{"compound": "MgScPtCu", "space_group": "No. 216", "method": "r2SCAN+rVV10", "enthalpy of formation [eV/atom]": -0.71}
{"compound": "Sr2Pd3O5", "space_group": "Cmmm", "method": "HSE06", "enthalpy of formation [eV/atom]": -1.42}
{"compound": "Mg2CdAu3Zn2", "space_group": "Immm", "method": "r2SCAN+rVV10", "enthalpy of formation [eV/atom]": -0.33}
{"compound": "InGaBAlP4", "space_group": "No. 6", "method": "HSE06", "enthalpy of formation [eV/atom]": -0.27}
{"compound": "BeTe", "space_group": "F-43m", "method": "r2SCAN+rVV10", "enthalpy of formation [eV/atom]": -0.46}
{"compound": "Sn2TiS3Se3", "space_group": "No. 156", "method": "LDA", "remark": "doubtful: it includes the strain energy of another functional's geometry", "enthalpy of formation [eV/atom]": -0.64}
{"compound": "Rb3CuI2", "space_group": "No. 71", "method": "HSE06", "enthalpy of formation [eV/atom]": -0.97}
{"compound": "MgSi4", "space_group": "I4/m", "method": "r2SCAN", "enthalpy of formation [eV/atom]": 0.40}
{"compound": "Ag2CdZrSe2Te2", "space_group": "No. 42", "method": "PBEsol", "enthalpy of formation [eV/atom]": -0.41}
{"compound": "MgCd2Se3", "space_group": "No. 36", "method": "r2SCAN", "enthalpy of formation [eV/atom]": -1.00}
{"compound": "HfMoSi", "space_group": "Fmmm", "method": "r2SCAN", "enthalpy of formation [eV/atom]": -0.51}
{"compound": "Sc6Sn2C", "space_group": "No. 225", "method": "LDA", "enthalpy of formation [eV/atom]": -0.71}
{"compound": "TaMoSi", "space_group": "Ima2", "method": "TPSS", "remark": "doubtful: it includes the strain energy of another functional's geometry", "enthalpy of formation [eV/atom]": -0.49}
{"compound": "ZnIn3PTeSe3", "space_group": "No. 1", "method": "PBEsol", "enthalpy of formation [eV/atom]": -0.43}
{"compound": "NaCaSb", "space_group": "F-43m", "method": "HSE06", "remark": "doubtful: it includes the strain energy of another functional's geometry", "enthalpy of formation [eV/atom]": -0.87}
{"compound": "SrCaZnAs2", "space_group": "No. 36", "method": "BEEF-vdW", "enthalpy of formation [eV/atom]": -1.00}